Simulation summary

ScSi3 in Cmcm, No. 63, interstitial Ne atom
functional: r²SCAN
excess volume of the cell with one added Ne atom over the pristine cell: 21.3 Å^3
Ne-induced change in net cell magnetic moment (one atom added): 0.00 Bohr magnetons

V4Ta11 in P4_2/mnm, No. 136, interstitial Ne atom
functional: r²SCAN
excess volume of the cell with one added Ne atom over the pristine cell: 14.8 Å^3
Ne-induced change in net cell magnetic moment (one atom added): 1.44 Bohr magnetons

ordered Hf0.25Ti0.75N in Pm-3m, No. 221, interstitial Ne atom
functional: r²SCAN
excess volume of the cell with one added Ne atom over the pristine cell: 16.9 Å^3
Ne-induced change in net cell magnetic moment (one atom added): 0.00 Bohr magnetons

Co9Si4B2 in I-42m, interstitial Ne
functional: r²SCAN
excess volume of the cell with one added Ne atom over the pristine cell: 12.9 Å^3
Ne-induced change in net cell magnetic moment (one atom added): 2.36 Bohr magnetons

Al6NbZr in P4/mmm, No. 123, interstitial Ne atom
functional: r²SCAN
excess volume of the cell with one added Ne atom over the pristine cell: 18.9 Å^3
Ne-induced change in net cell magnetic moment (one atom added): 0.00 Bohr magnetons